Calculations on a (110) slab of fcc Cu (7.6-Å-thick slab) with GGA-PBEsol (remark: doubtful) yield an average DOS within approximately ±0.2 eV of the Fermi level of 0.404 states/eV per atom.
Calculations on the (100) surface of TiMoN (space group I-4m2) (8.4 Å film) with GGA-PBEsol yield an average DOS within approximately ±0.2 eV of the Fermi level of 0.730 states/eV per atom.
Calculations on a slab cut parallel to the (010) plane of TiGeSi (thickness ≈ 8 Å, indices referred to the ordered cell, Sn substituted for the outermost Ge) with LDA yield an average DOS within approximately ±0.2 eV of the Fermi level of 0.656 states/eV per atom.
Calculations on the (001) surface of rock-salt HfC (space group Fm-3m) (18.6 Å film) with RPBE yield an average DOS within approximately ±0.2 eV of the Fermi level of 0.125 states/eV per atom.
Calculations on a (110) slab of RuIrGeSi (space group P4mm) (8.2-Å-thick slab) with r²SCAN yield an average DOS within approximately ±0.2 eV of the Fermi level of 0.525 states/eV per atom.
With GGA-PBEsol, we obtain for the (001) surface of Co (space group Fd-3m) (7.5 Å film) an average DOS within approximately ±0.2 eV of the Fermi level of 1.214 states/eV per atom, a spin polarization around the Fermi energy of -74.88 % and a maximum local spin moment of 1.826 μB.
With GGA-PBE, we obtain for a (010) slab of MoAl2 (space group Cmmm) (6.1-Å-thick slab) an average DOS within approximately ±0.2 eV of the Fermi level of 0.871 states/eV per atom.
With LDA, we obtain for a nanosheet of HfTiSe4 (space group C2/m) (2 monolayers) (remark: doubtful) an average DOS within approximately ±0.2 eV of the Fermi level of 0.178 states/eV per atom.
With r²SCAN, we obtain for a slab cut parallel to the (010) plane of ZrTiSi2 (thickness ≈ 14 Å, indices referred to the ordered cell, Ta substituted for the outermost Zr) an average DOS within approximately ±0.2 eV of the Fermi level of 0.517 states/eV per atom.
Calculations on a (11-20) slab of AgInSn (space group P3m1) (6.9-Å-thick slab) with GGA-PBEsol yield an average DOS within approximately ±0.2 eV of the Fermi level of 0.322 states/eV per atom.
Calculations on the (11-20) surface of AgCrTe2 (space group P-3m1) (8.3 Å film) with GGA-PBEsol yield an average DOS within approximately ±0.2 eV of the Fermi level of 0.331 states/eV per atom, a spin polarization around the Fermi energy of 98.23 % and a maximum local spin moment of 3.193 μB.
With GGA-PBEsol, we obtain for Ti2InC (space group P63/mmc) an average DOS within approximately ±0.2 eV of the Fermi level of 0.306 states/eV per atom.